Calculated properties

* ScTi2NiO6 [R3]: DFT (r2SCAN) formation energy -3.00 eV per atom
* PtCu5Al4 [P3m1]: hybrid DFT (HSE06) (remark: doubtful: it includes the strain energy of another functional's geometry) formation energy -0.05 eV per atom
* Lu2ZnSi2 [Immm]: PET-OMat-S (machine-learned potential) formation energy -0.61 eV per atom
* CdHgZn4Se6 [P3m1]: LAK (remark: doubtful: it includes the strain energy of another functional's geometry) formation energy -0.71 eV per atom